{"compound": "tetragonal RbKPdH2", "space_group": "No. 107", "method": "r²SCAN shifted to the HSE06 gap", "index of refraction at 589 nm for light polarized perpendicular to the c-axis": 3.53, "refractive index along the c axis at 589 nm": 2.01}
{"compound": "monoclinic Rb2EuGaSi4O12", "space_group": "No. 15", "method": "DFT-HSE06", "calculated band-gap energy [eV]": 3.65}
{"compound": "MnAl2Br2Cl6", "space_group": "C2/m", "method": "r²SCAN+U+rVV10", "AFM ordering temperature (TN) [K]": 1.8, "TMF [K]": 2.5, "ΘCW [K]": -2.5, "bandwidth of the spin-wave dispersion [meV]": 0.26, "highest magnon speed [km/s]": 0.20, "velocity of the slowest spin waves [km/s]": 0.12}
{"compound": "NaTl2CrBr6", "space_group": "P21/c", "method": "r²SCAN+U+rVV10", "unsigned on-site spin magnetic moment (Cr, w/ SOC) [Bohr magnetons]": 2.90, "total spin magnetic moment with spin-orbit coupling [μB per formula unit]": 3.00}
{"compound": "monoclinic Sc3Ti3In2", "space_group": "No. 6", "method": "DFT-r2SCAN", "magnetic moment [μB/atom]": 0.85}
{"compound": "KSbO3-type La3Ir3O11", "method": "DFT-r2SCAN", "spectral reflectance R(λ) at 450 nm [%]": 20, "spectral reflectance R(λ) at 550 nm [%]": 18, "spectral reflectance R(λ) at 633 nm [%]": 12, "spectral reflectance R(λ) at 650 nm [%]": 11}
{"compound": "triclinic K2PbHgI6", "space_group": "No. 1", "method": "r²SCAN+rVV10", "mean Bader basin volume V_Bader of K [Å3]": 23.8, "mean Bader basin volume V_Bader of Pb [Å3]": 27.5, "mean Bader basin volume V_Bader of Hg [Å3]": 26.1, "mean Bader basin volume V_Bader of I [Å3]": 53.6}
{"compound": "MgZnMo2N4", "space_group": "P-3m1", "method": "DFT-r2SCAN", "r2SCAN band gap without spin-orbit coupling [eV]": 0.90}
{"compound": "SrPdIn", "space_group": "Pbcm", "method": "DFT-r2SCAN", "hyperbolic spectral bandwidth Δ(ħω) [eV]": 0.00, "mean imaginary dielectric constant ε₂ due to interband transitions at wavelengths of 800 to 2500 nm": 38}
{"compound": "tetragonal CaPd4Pt2", "space_group": "No. 139", "method": "DFT-r2SCAN", "mean Bader basin volume V_Bader of Ca [Å3]": 12.5, "mean Bader basin volume V_Bader of Pd [Å3]": 17.4, "mean Bader basin volume V_Bader of Pt [Å3]": 18.1}
{"compound": "monoclinic Tl3InNp2S6", "space_group": "No. 12", "system": "Np-237 Mossbauer data", "method": "r²SCAN+rVV10", "Np isomer shift relative to NpAl2 [mm/s]": 20}
{"compound": "rhombohedral YbAmO4", "space_group": "No. 166", "method": "DFT-r2SCAN", "ε″ (interband, 3 eV)": 1.9, "ε″ (interband, 5 eV)": 3.7}
{"compound": "tetragonal VCr3Pd12", "space_group": "No. 123", "method": "DFT-r2SCAN", "electric field gradient (EFG) Vzz at vanadium nuclei [×10²¹ V/m²]": -0.98, "V quadrupolar asymmetry parameter ηQ": 0.00, "magnitude of CQ(V) [MHz]": 1.24, "highest V NQR frequency [MHz]": 0.265}
{"compound": "rhombohedral Y2BiS", "space_group": "No. 166", "method": "r²SCAN+rVV10", "shear modulus [GPa]": 47.0, "Young's modulus [GPa]": 117, "lateral contraction ratio ν": 0.24, "density ρ [g/cm³]": 6.76, "bulk modulus of elasticity [GPa]": 76.2, "elastic anisotropy (universal index)": 1.0}
{"compound": "C10H8N2", "space_group": "P21/c", "method": "r²SCAN + SOC", "energy separation of the spin-split valence bands [meV]": 0.00, "linear spin-splitting coefficient for holes [eV Å]": 0.00, "conduction-band spin splitting [meV]": 0.00, "spin-splitting coefficient αCB [eV Å]": 0.00}
{"compound": "Au6In", "space_group": "P4/mmm", "method": "DFT-r2SCAN", "density of electronic states at εF [per eV per atom]": 0.31}
{"compound": "monoclinic Li2RhNpO6", "space_group": "No. 14", "method": "DFT-r2SCAN", "enthalpy of formation [eV per atom]": -2.12}
{"compound": "tetragonal LaCeAg2Sb4", "space_group": "No. 99", "method": "r²SCAN+rVV10", "unsigned on-site spin magnetic moment (Ce, w/ SOC) [Bohr magnetons]": 0.83, "total spin magnetic moment with spin-orbit coupling [μB per formula unit]": 0.73}
{"compound": "monoclinic ordered AgTe0.5SeS0.5", "space_group": "No. 9", "method": "DFT-HSE06", "calculated smallest direct gap [eV]": 1.29, "calculated SOC-corrected band gap [eV]": 1.25, "calculated smallest direct gap including spin–orbit coupling (SOC) [eV]": 1.25}
{"compound": "orthorhombic Zr2IrCu", "space_group": "No. 26", "method": "DFT-r2SCAN", "bulk modulus K [GPa]": 154}
{"compound": "monoclinic LiScBr4", "space_group": "No. 10", "method": "r²SCAN+rVV10", "electric field gradient (EFG) Vzz at lithium nuclei [×10²¹ V/m²]": 0.057, "Li quadrupolar asymmetry parameter ηQ": 0.05, "magnitude of CQ(Li) [MHz]": 0.055, "highest Li NQR frequency [MHz]": 0.027, "electric field gradient (EFG) Vzz at scandium nuclei [×10²¹ V/m²]": -2.88, "Sc quadrupolar asymmetry parameter ηQ": 0.13}
{"compound": "monoclinic Sc3Nb2C4", "space_group": "No. 12", "method": "DFT-r2SCAN", "unscreened free-electron (Drude) plasma energy [eV]": 2.55, "smallest eigenvalue of the unscreened plasma frequency tensor [eV]": 2.07, "lowest plasmon excitation energy [eV]": 15.36, "αs (opaque sample) [%]": 54, "visible light transmittance of a 10 nm film [%]": 32, "hyperbolic spectral bandwidth Δ(ħω) [eV]": 0.00}
{"compound": "orthorhombic Ba2Au2Sn3", "space_group": "No. 63", "method": "DFT-r2SCAN", "number of electrons in occupied 5p states per Ba atom": 6.0, "barium 5p band centre (filled states only, Fermi level at zero) [eV]": -13.60, "number of electrons in occupied 5d states per Au atom": 9.7, "gold 5d band centre (filled states only, Fermi level at zero) [eV]": -4.16, "number of electrons in occupied 5s states per Sn atom": 1.6, "tin 5s band centre (filled states only, Fermi level at zero) [eV]": -7.10}
{"compound": "rhombohedral K3MnSc3Te8", "space_group": "No. 166", "method": "r²SCAN+rVV10", "V/N [Å³/atom]": 33.0}